W substitutional at the Mo site of freestanding single-layer 2H-MoS2 by HSE06 (remark: not checked against measurements) → E_f (q = 0) relative to bcc W and bcc Mo 0.16 eV
the gas-phase dissociation Ru(allyl)I(CO) → Ru(allyl)I + CO by r2SCAN-D4//ωB97X-D3(BJ) (remark: not checked against measurements) → bond dissociation energy D_0 2.39 eV
GaN:S (P63mc, [S] = 2.7×10²¹ cm⁻³, 6.25% of N sites), neutral dopants in a periodic supercell, undoped r2SCAN lattice parameters, without SOC by LAK on r2SCAN geometries (remark: not checked against measurements; its carriers are neither clearly free nor bound) → valence-band shift ΔE_v relative to the undoped crystal, aligned at the host cores -0.042 eV, band-unfolding weight of the VBM state 94 %, sulfur character of the valence band edge 7.5 %
SiH3(NMe2) adsorbed on hydroxylated monoclinic HfO2(-111), with 2.3 terminal OH and 2.3 bridging OH per nm², coverage 0.76 per nm², intact by r2SCAN+rVV10 (remark: not checked against measurements) → adsorbate binding energy E_b (more negative = stronger binding) -1.53 eV
ruthenium cluster (n = 3) on a bare MgO(100) substrate, lowest-energy 3D or upright configuration by r2SCAN+rVV10 → shortest Ru-Ru distance in the cluster 2.34 Å, shortest distance to a surface O atom 2.15 Å, net Bader charge of the cluster -0.28 e, total Hirshfeld spin moment of the cluster 7.6 μ_B, energy to detach the cluster from the support with its shape held frozen (positive if bound) 2.90 eV
gaseous In(NH3), name: ammineindium by PBE0-D3(BJ)//ωB97X-D3(BJ) (remark: not checked against measurements) → VIE 4.93 eV, adiabatic ionisation energy 4.96 eV, electron affinity (adiabatic, anion in loosely held pieces) 0.24 eV, E(neutral) − E(anion) at the optimised anion geometry (weakly bound fragments) 0.52 eV
GaN, platinum dopant on a gallium site, charge-state-specific ground-state geometry by HSE06 (remark: not checked against measurements) → charge-state transition level (0/−1) referenced to the VBM 2.40 eV, shift per unit pressure of the (0/-1) defect level measured from the valence band edge, E_T − E_V 3 meV/GPa, rate of change with pressure of E_C − E_T for the (0/-1) level 35 meV/GPa
V_O defect in amorphous InGaZnO4 with a low density of 5.24 g/cm³, simulation cell of 168 atoms, sample ID 3, Fermi level at the conduction band bottom, energies vs. ½O2 by DD-PBE0 (remark: a learned potential made the glass; not checked against measurements; corrected for the glass's own relaxation) → min. E_f over sites (charge state +2) 2.95 eV
Ta(CH3)Cl2(ads) → TaCl2(ads) + CH3(ads) on TaSi2(10-12) with Si termination by harmonic transition-state theory on optB88-vdW//rev-vdW-DF2 (remark: the same calculation in rev-vdW-DF2 missed its lab check on barriers) → log10 of the site-normalized backward rate constant in s⁻¹ at unit coverages, 300 °C 4.7
gaseous MoEtCl, name: chloro(ethyl)molybdenum by ωB97M-V//ωB97X-D3(BJ) → proportion of Mo 4d character in the vertically ionised molecular orbital 57 %, proportion of Mo 5s character in the vertically ionised molecular orbital 28 %, proportion of Cl 3p character in the vertically ionised molecular orbital 7 %, proportion of C 2p character in the vertically ionised molecular orbital 4 %, RMS radius of the orbital vacated by vertical ionization 1.6 Å
gaseous CF3CH2CF3⁻, doublet, rearranged, anion of: 1,1,1,3,3,3-hexafluoropropane by ωB97X-D3(BJ) (remark: the ion is at best metastable) → Hirshfeld q_min(F) -0.36 e, maximum F partial atomic charge (Hirshfeld) -0.12 e, lowest Hirshfeld spin population on a single F atom 0.00, highest Hirshfeld spin population among the fluorine atoms 0.10
surface reaction SiH_ad → H_ad + Si_ad on Ru(0001) in the presence of 11.8 preadsorbed F per nm², slab area 1.02 × 10⁻¹⁴ cm² per cell by harmonic transition-state theory on r2SCAN+rVV10//rev-vdW-DF2 (remark: the same calculation in rev-vdW-DF2 missed its lab check on clean surfaces' barriers; only an estimate, as no saddle converged) → log10 of the site-normalized backward rate constant in s⁻¹ at unit coverages, 300 °C 12.2